| Formula | Case | Theory | Remark | Minimum energy thermochemically required for the reaction at 0 K [eV] |
|---|---|---|---|---|
| electron-induced heterolytic cleavage CCl₂Br₂ → CCl₂Br⁺ + Br⁻ in the gas phase | - | PBE0-D3(BJ)//ωB97X-D3(BJ) | not checked against measurements | 6.86 |
| process e⁻ + YCl₃(CO) → YCl₃⁻ + CO (DEA, gas phase) | - | B2GP-PLYP-D3(BJ)//ωB97X-D3(BJ) | not checked against measurements | -0.86 |
| gas-phase dissociative electron attachment e⁻ + c-Si5H10 → H9Si5 (SMILES [SiH]1[SiH2][SiH2][SiH2][SiH2]1) + H⁻ | parent molecule: cyclopentasilane | CCSD(T)//ωB97X-D3(BJ) | not checked against measurements | 2.92 |
| loss of F⁻ from SeOF₄ on gas-phase electron attachment to leave neutral SeOF₃ | - | PBE0-D3(BJ)//ωB97X-D3(BJ) | not checked against measurements | -0.34 |
| gas-phase ion-pair formation e⁻ + AlMe3(py) → AlMe3⁻ + pyridine⁺ + e⁻ | py: pyridine | ωB97M-V//ωB97X-D3(BJ) | not checked against measurements | 10.39 |
| the gas-phase dissociative electron attachment e⁻ + SeBr(NH2) → SeBr⁻ + NH2 | - | PBE0-D3(BJ)//ωB97X-D3(BJ) | not checked against measurements | 0.16 |
| the gas-phase dissociative ionization e⁻ + RhCp(C2Me2)(CO) → RhCp(CO) + MeC≡CMe⁺ + 2 e⁻ | C2Me2: 2-butyne | r2SCAN-D4//ωB97X-D3(BJ) | not checked against measurements; a ground state's spin is unsure | 11.05 |
| gas-phase dissociative ionization e⁻ + C6HF5 → C6HF4⁺ (SMILES Fc1[c]cc(F)c(F)c1F) + F + 2 e⁻ | parent molecule: pentafluorobenzene | PBE0-D3(BJ)//ωB97X-D3(BJ) | - | 14.61 |
| gas-phase DEA reaction e⁻ + SnH → Sn + H⁻ | - | CCSD(T)//ωB97X-D3(BJ) | not checked against measurements; an atom's spin-orbit lowering may be too small | 1.79 |
| gas-phase dissociative ionization e⁻ + GeH3(SMe) → GeH3 + SMe⁺ + 2 e⁻ | - | B2GP-PLYP-D3(BJ)//ωB97X-D3(BJ) | not checked against measurements | 12.28 |
| gas-phase dissociative electron attachment e⁻ + nBuOH → CH3CH2CH2CH2O⁻ + H | parent molecule: 1-butanol | PBE0-D3(BJ)//ωB97X-D3(BJ) | not checked against measurements | 2.61 |
| electron-impact polar dissociation of In(OAc) gas to OAc⁻ + In⁺ | - | CCSD(T)//ωB97X-D3(BJ) | not checked against measurements | 6.95 |
| gas-phase dissociative ionization e⁻ + RhCp2 → RhCp⁺ + Cp + 2 e⁻ | - | r2SCAN-D4//ωB97X-D3(BJ) | not checked against measurements | 10.33 |
| the gas-phase dissociative ionization e⁻ + OH → O + H⁺ + 2 e⁻ | - | PBE0-D3(BJ)//ωB97X-D3(BJ) | not checked against measurements | 17.95 |
| process e⁻ + C₂HF₅ → CF₃⁻ + CHF₂ (DEA, gas phase) | parent molecule: pentafluoroethane | PBE0-D3(BJ)//ωB97X-D3(BJ) | not checked against measurements | 2.35 |
| gas-phase electron-impact dissociative ionization OsOF₂ + e⁻ → O⁺ + OsF₂ + 2e⁻ | - | B2GP-PLYP-D3(BJ)//ωB97X-D3(BJ) | not checked against measurements | 19.47 |